Calculated properties

Calculations on InAuSTe (Cc) with DFT (r2SCAN) (remark: doubtful) yield a mean electron mass of 0.35 electron masses. With DFT-LDA, we obtain for AgBa<sub>2</sub>ReO<sub>6</sub> (silver barium rhenium oxide) (Fm-3m) a mean electron mass of 3.26 electron masses.